rev-vdW-DF2 run on clean rutile SnO₂ (110) surface, ordered monolayer of the phosphonic acid C6H2F5O3P (R-PO(OH)2 → RPO3H* + H*, R = pentafluorophenyl, H* on a surface anion), 3.11 molecules per nm², 2 per cell (remark: this kind of calculation missed its lab check; sensitive to the slab's thickness; such tilts were far too large; protons moved, so the layer isn't quite the equation's product) finished: mean θ_tilt (tail axis to surface normal) = 38 deg
rev-vdW-DF2 run on Nb(110) (clean surface), ordered monolayer of the phosphonic acid C8H19O3P (R-PO(OH)2 → RPO3H* + ½ H2, R = octyl), 3.72 molecules per nm², 2 per cell (remark: this kind of calculation missed its lab check; such tilts were far too large) finished: mean θ_tilt (tail axis to surface normal) = 49 deg
rev-vdW-DF2 run on hydroxylated wurtzite ZnO(0001), with 5.6 bridging OH per nm², ordered monolayer of the silanetriol C12H28O3Si (O-H* + R-Si(OH)3 → O-Si(OH)2R* + H2O, R = dodecyl), 3.7 molecules per nm², 2 per cell (remark: this kind of calculation missed its lab check; the polar slab has an unscreened field; such tilts were far too large; the silanes aren't cross-linked; protons moved, so the layer isn't quite the equation's product; includes a rearrangement of the surface) finished: mean θ_tilt (tail axis to surface normal) = 49.5 deg
rev-vdW-DF2 run on pristine (110) face of RuO₂, ordered monolayer of the alcohol C12H26O (R-OH → RO* + H*, R = dodecyl, H* on a surface anion), 5.1 molecules per nm², 2 per cell (remark: this kind of calculation missed its lab check; r2SCAN+rVV10's magnetism here may be an artefact; such tilts were far too large; protons moved, so the layer isn't quite the equation's product; without spin, though the layer may be magnetic) finished: mean θ_tilt (tail axis to surface normal) = 15 deg